First-principles data

Compound  Space group  Case  Theory  Remark  Result
In-Ga-Zn oxide (amorphous, 10:1:1 metal atomic ratio)  -  O atom (neighbours In at 2.17 Å (which has 6 O), In at 2.23 Å (5 O), In at 2.23 Å (5 O), In at 2.27 Å (6 O)), defect-free, quenched sample 4  r2SCAN meta-GGA  not checked against measurements; a learned potential made the glass  ΔE$_{B}$(O 1s, initial state) with respect to the pristine-film O average -0.40 eV
carbon  Fd$\bar{3}$m  copper interstitial  r2SCAN with HSE06 band edges  a lower state may be missing; such peaks were too low in GaN  E$_{em}$ (radiative h⁺ capture, initial charge 0) 2.78 eV
Hf$_{0.5}$Zr$_{0.5}$O$_{2}$:Gd,Ta (6.25 and 6.25 cat%, respectively) in the monoclinic P21/c phase  -  stress-free, one quasi-random Hf14Zr14Gd2Ta2O64 cell  r2SCAN+rVV10  -  effective number of nearest neighbors of Ta 6.6; average length of bonds to Ta 2.045 Å; effective number of nearest neighbors of O 3.4; average length of bonds to O 2.134 Å
the gas-phase dissociative electron attachment e⁻ + GaMe(NMe2)2 → GaMe(NMe2) + NMe2⁻  -  -  r2SCAN-D4//ωB97X-D3(BJ)  not checked against measurements  thermodynamic threshold (T = 0 K) 2.51 eV
the reaction NHCHCHNH* → NHCHCHN* + H* on Al/Ni-terminated NiAl(110)  -  -  harmonic transition-state theory on RPBE//rev-vdW-DF2  -  base-10 logarithm of the forward reaction rate constant in s⁻¹ at 200 °C 6.5; base-10 logarithm of the forward reaction rate constant in s⁻¹ at 300 °C 7.9; base-10 logarithm of the forward reaction rate constant in s⁻¹ at 400 °C 8.8; log10 k$_{b}$ (s⁻¹ per site, unit coverages) at 300 °C 1.5; log10 of the probability of reaction per surface impingement from the gas at 300 °C -4.6
wurtzite GaN with Sr on 8.33% of the cation sites and Zr on 8.33% of the cation sites  -  stress-free, one quasi-random Ga40Sr4Zr4N48 cell  DFT-LDA  not checked against measurements  a-axis length 3.253 Å; lattice constant c 5.215 Å
Cl substituting for W at the coincidence interface of tetragonal WSi2(110) with Si-terminated 3C-SiC(111)  -  substituting on the most compressed W site, one solute atom per 0.71 nm², matched at 4:9 surface cells, rotated by 0.2°, SiC strained by -1.7% and -2.5%  r2SCAN meta-GGA  not checked against measurements; an idealized interface, with no sites tried inside the SiC  solute segregation energy, referenced to a substitutional site in bulk WSi$_{2}$ (negative values favour segregation) -2.62 eV
N dangling bond (backed by two Si) with Se in place of the N near the interface of nitrided SiO2 on Si(001)  -  2.0 Å into the amorphous SiO2 from interface 2  HSE06 hybrid DFT  one site in one model  net spin magnetic moment in charge state 0 0.00 μ_B; minimum bond length at the Se atom (Se–Si bond), charge state 0 2.222 Å; q$_{IAO}$(Se), charge state 0 -0.36 e
beta-trisilicon tetranitride  P6$_{3}$/m  phosphorus-phosphorus pair (P$_\text{Si}$–P$_\text{Si}$), charge -1, spin 1/2, about C1 symmetry, nucleus: Si with 4 N at 1.73 to 1.76 Å, 2.99 Å from the atom with the most spin  HSE06 hybrid DFT  this charge is never the stable one; the isotropic part lacks core polarization  smallest-magnitude principal value of the ²⁹Si hyperfine tensor -32.0 MHz; intermediate-magnitude principal value of the ²⁹Si hyperfine tensor -32.4 MHz; ²⁹Si HF tensor principal value A$_{ii}$ (largest in magnitude) -37.1 MHz
polar orthorhombic (Pca21) HfO$_{2}$ with Sc on 12.5% of the cation sites and compensating vacancies on 3.12% of the O sites  -  (001) film at +2% biaxial strain, one quasi-random Hf28Sc4O62 cell, single domain, axis 1 the long one and 3 along the polarization as counted from fluorite  r2SCAN+rVV10  -  e33 (clamped-ion) 0.48 C m⁻²; internal-strain term of e33 -1.99 C m⁻²; clamped-ion elastic stiffness constant c33 422 GPa
rutile TiO2  P42/mnm  Ga on Ti's site, charge 0, spin 1/2, about C1 symmetry, nucleus: Ga with 6 O at 1.93 to 2.04 Å, part of the defect, 2.04 Å from the atom with the most spin  DD-PBE0 on HSE06 geometries  the isotropic part lacks core polarization  Fermi contact term for ⁶⁹Ga -54.5 MHz; dipolar hyperfine coupling T(⁶⁹Ga) (A∥ = A$_{iso}$ + 2T) -0.63 MHz
bixbyite-structure In$_{2}$O$_{3}$(111) fluorinated to 3.4 F per nm²  -  reaction In(Me2amd)2* + F* + H(Me2amd)(g) → In(Me2amd)3* + HF(g) (Me2amd = N,N'-dimethylacetamidinate) at a top In atom (originally bonded to 3 O and 3 F), 1.78 nm² cell  r2SCAN+rVV10  not checked against measurements; a state may be metastable  energy change on ligand uptake 1.80 eV